First-principles data

Li_i in cerussite (CO3Pb) in Pnma was studied in r2SCAN with HSE06 band edges (remark: further charges may be stable), where its number of unpaired electrons in the +1 charge state equals 0.00 and its number of unpaired electrons in the 0 charge state equals 1.
a DyNaSe2(10-14) slab in R-3m (top layer DyNaSe2, then DyNaSe2) was studied in r2SCAN+rVV10, where its γ_surf equals 0.57 J/m².
Cl_S in 3R-MoS2 in R3m (Wyckoff site 3a, x = 0, y = 0, z = 0.42) was studied in r2SCAN+rVV10 with HSE06 band edges, where its zero-phonon line energy E_ZPL for capture of a hole by the defect with charge 0 equals 0.97 eV, its reorganisation energy λ for hole capture by a centre of charge 0 equals 0.10 eV, its average phonon energy for hole capture in charge state 0 equals 31 meV, its Huang–Rhys factor (lower bound) for hole capture in the 0 charge state equals 3.2, its classical energy barrier for hole capture by multiphonon emission at charge 0 equals 1.85 eV and its peak emission energy E_em for hole capture at charge 0 (if radiative) equals 0.86 eV.
Within r2SCAN with HSE06 band edges, Zr_Sc in Sc2Se3 in Fddd (Wyckoff position 16g (0.12, 0.12, 0.04), chemical potential limit giving the lowest defect formation energy) (remark: further charges may be stable) is found to have a formation energy (E_F = E_g/2) of -0.36 eV.
Ba7Zr(BO3)6 in R-3 was studied in r2SCAN with HSE06 band edges (remark: only lower bounds), where its p-type Fermi-level pinning energy relative to the valence band maximum equals 1.46 eV and its n-type doping limit below the CBM equals 1.30 eV.
Within r2SCAN, the (021) surface of TmNiGa2 in Cmcm (ending in Tm over Ga) is found to have an azimuthally averaged tensile surface stress of 2.2 N/m.
a Cu3FeS4(112) slab in I-42m (top layer 3.5 S (out of 4 S), then Cu3Fe) was studied in r2SCAN, where its work function φ equals 6.11 eV.
Within r2SCAN with HSE06 band edges, Se_S in S5Th2 in Pbcn (defect on 8d at 0.1, 0.4, 0.15, under the growth conditions where it forms most easily) (remark: further charges may be stable) is found to have a formation energy (E_F = E_g/2) of 0.15 eV.
an O6RhSrTe(10-10) slab in P312 (top layer SrO2, then Rh and, on the other side, top layer Te, then 2 O) was studied in r2SCAN, where its surface energy γ̄ (mean of top and bottom surfaces) equals 1.25 J/m² and its mean tensile surface stress averaged over in-plane directions equals 0.0 N/m.
Within HSE06, the Al_Hf–F_O pair in polar orthorhombic HfO2 in Pca21 (remark: shallow levels aren't counted) is found to have a lower limit of the stable charge-state range of -2 e.
a S2Sr(100) slab in I4/mcm (top layer a half layer of Sr, then S, from the bulk band edges) was studied in HSE06, where its ionization potential equals 4.16 eV.
a Co3Ga(110) slab in Fm-3m (top layer Co3Ga, then Co3Ga) was studied in r2SCAN, where its azimuthally averaged tensile surface stress equals 2.8 N/m.